Computed values

At the r2SCAN+rVV10 level, the ligand transfer O* + POCl3 → O-POCl2* + Cl*, which hands Cl to a top Mo atom (originally bonded to 6 O) on clean α-MoO3(010) surface (1.29 nm² surface cell) (remark: the slab may be too thin) shows a Bader charge of the reacting Mo atom at the transition state of 2.79 e, a Bader charge of the reacting O atom at the transition state of -1.07 e, a Bader charge of the reacting P atom at the transition state of 3.05 e and a Bader charge of the reacting Cl atom at the transition state of -0.43 e.